Crystal & Space group & Theory & Result \\
\hline
orthorhombic UNb₂O₇ & Cmcm, #63 & r2SCAN+U & shear modulus μ 60.0 GPa; Young's modulus 163 GPa; Poisson's coefficient ν 0.36; ρ 6.82 g/cm3; inverse volume compressibility 193 GPa; universal anisotropic index 1.2 \\
Li5Mg2Ag5 & C2/m & r2SCAN meta-GGA & bare intraband plasma frequency ħω_p 6.11 eV; lowest unscreened intraband plasma energy over electric-field directions 5.78 eV; lowest-energy plasmon 8.18 eV; plasmonic quality factor −ε1/ε2 at 633 nm 3.2; solar absorptance at zero transmittance 15 %; fraction of daylight transmitted by a 10-nm-thick film 47 % \\
Ti3Cu2In2 & Cmmm & r2SCAN meta-GGA & electric field gradient Vzz at Cu 4.82 ×10²¹ V/m²; asymmetry parameter of the electric field gradient at Cu 0.79; Cu quadrupolar coupling magnitude 25.7 MHz; highest Cu NQR frequency 14.1 MHz; electric field gradient Vzz at In -10.7 ×10²¹ V/m²; asymmetry parameter of the electric field gradient at In 0.82 \\
rhombohedral Tl₂BiGaI₆ & R3, #146 & r2SCAN+rVV10 & nearest-neighbour bond length d(Bi–I) 3.08 Å; nearest-neighbour bond length d(Ga–I) 3.10 Å; nearest-neighbour bond length d(Tl–I) 3.51 Å \\